DFT results

compound; case; theory; remark; result
O in fcc Al (at the Σ5 (001) twist GB); at interstitial sites, 1.25 atoms nm⁻² of solute; r²SCAN + Landauer transport; "this method missed its lab check on pure metals' clean boundaries; the solute changed the boundary's structure; may not be converged"; "RA_doped − RA_clean 0.044 fΩ m²; RA product 0.325 fΩ m²; average reflection probability R 32.3 %; area-normalised Landauer conductance, G/A 0.9922 ×10¹⁵ S/m²"
Co at the Σ3 (112)[1-10] symmetric tilt grain boundary in fcc Ir; substituting for Ir, 5.52 solute atoms per nm²; LDA + Landauer transport; "the same calculation in r2SCAN missed its lab check on pure metals' clean boundaries; the functionals differ widely on the added resistance; what a magnetic solute adds depends strongly on the functional; may not be converged"; "RA_doped − RA_clean 0.076 fΩ m²; RA product 0.633 fΩ m²; average reflection probability R 56.1 %; area-normalised Landauer conductance, G/A 0.8868 ×10¹⁵ S/m²"
P substituting for Ru at the Σ9 (221)[1-10] symmetric tilt grain boundary in CsCl-type RuAl; 1.25 solute atoms per nm²; LAK + Landauer transport; "the same calculation in r2SCAN missed its lab check on pure metals' clean boundaries; may not be converged"; "RA_doped − RA_clean 0.283 fΩ m²; RA product 1.18 fΩ m²; average reflection probability R 62.0 %; area-normalised Landauer conductance, G/A 0.5234 ×10¹⁵ S/m²"
Mn-for-Al substitution at the Σ3 (112)[1-10] STGB of L1₂-ordered Al3Sc; 1.22 solutes per nm² of boundary; LDA + Landauer transport; "the same calculation in r2SCAN missed its lab check on pure metals' clean boundaries; what a magnetic solute adds depends strongly on the functional; may not be converged"; "RA_doped − RA_clean 0.080 fΩ m²; RA product 1.81 fΩ m²; average reflection probability R 50.5 %; area-normalised Landauer conductance, G/A 0.2787 ×10¹⁵ S/m²"
zinc at the Σ3 (111) coherent twin boundary with a [1-10] tilt axis in fcc rhodium; substituted for Rh, areal solute concentration 3.2 atoms/nm²; LAK + Landauer transport; "the same calculation in r2SCAN missed its lab check on pure metals' clean boundaries; may not be converged"; "RA_doped − RA_clean 0.185 fΩ m²; RA product 0.252 fΩ m²; average reflection probability R 36.1 %; area-normalised Landauer conductance, G/A 1.430 ×10¹⁵ S/m²"
interstitial-O-containing asymmetric Σ27 GB in bcc W, planes (1 -4 1)/(-11 -4 5), misorientation angle 35.4°; MLIP stability rank 63/88 (rank 1 most stable), solute coverage 0.78 atoms/nm²; r²SCAN + Landauer transport; this method missed its lab check on pure metals' clean boundaries; "RA_doped − RA_clean 0.213 fΩ m²; RA product 1.67 fΩ m²; R̄ (incident from (1 -4 1) grain) 59.3 %; R̄ (incident from (-11 -4 5) grain) 58.3 %; area-normalised Landauer conductance, G/A 0.3530 ×10¹⁵ S/m²"
zinc impurity at a Σ13 (431)/[-111] symmetric tilt grain boundary in face-centered cubic copper; substituted for Cu, areal solute concentration 3.07 atoms/nm²; r²SCAN + Landauer transport; "this method missed its lab check on pure metals' clean boundaries; may not be converged"; "RA_doped − RA_clean -0.012 fΩ m²; RA product 0.129 fΩ m²; average reflection probability R 13.0 %; area-normalised Landauer conductance, G/A 1.006 ×10¹⁵ S/m²"
Mg-doped Σ13 (431)[-111] symmetric tilt grain boundary of bcc Mo; substituted for Mo, areal solute concentration 3.95 atoms/nm²; r²SCAN + Landauer transport; "this method missed its lab check on pure metals' clean boundaries; may not be converged"; "RA_doped − RA_clean 0.186 fΩ m²; RA product 0.996 fΩ m²; average reflection probability R 54.1 %; area-normalised Landauer conductance, G/A 0.5429 ×10¹⁵ S/m²"
W at the Si site of the Σ5 (310) symmetric tilt grain boundary about [001] in fluorite CoSi2; 1.12 solutes per nm² of boundary; PBEsol + Landauer transport; "the same calculation in r2SCAN missed its lab check on pure metals' clean boundaries; a lower structure may exist; may not be converged"; "RA_doped − RA_clean 0.11 fΩ m²; RA product 2.34 fΩ m²; average reflection probability R 65.4 %; area-normalised Landauer conductance, G/A 0.2795 ×10¹⁵ S/m²"
Mn on the Ti sublattice at the (131) twin in C54 TiSi2; 1.37 solutes/nm², a < b < c setting; r²SCAN + Landauer transport; "this method missed its lab check on pure metals' clean boundaries; what a magnetic solute adds depends strongly on the functional; the functionals differ on the solute's moment; may not be converged"; "RA_doped − RA_clean -0.060 fΩ m²; RA product 1.89 fΩ m²; average reflection probability R 54.1 %; area-normalised Landauer conductance, G/A 0.2866 ×10¹⁵ S/m²"
Ag substituting for Al at the (211) twin boundary in θ-CuAl2; 1.36 solute atoms per nm²; PBEsol + Landauer transport; "the same calculation in r2SCAN missed its lab check on pure metals' clean boundaries; may include another fault beside the boundary; may not be converged"; "RA_doped − RA_clean 0.124 fΩ m²; RA product 0.991 fΩ m²; average reflection probability R 49.4 %; area-normalised Landauer conductance, G/A 0.4989 ×10¹⁵ S/m²"
hcp Ru (11-21)[1-100] symmetrical tilt grain boundary containing Zn; substituted for Ru, areal solute concentration 2.39 atoms/nm²; r²SCAN + Landauer transport; "this method missed its lab check on pure metals' clean boundaries; may not be converged"; "RA_doped − RA_clean 0.121 fΩ m²; RA product 0.517 fΩ m²; average reflection probability R 44.8 %; area-normalised Landauer conductance, G/A 0.8655 ×10¹⁵ S/m²"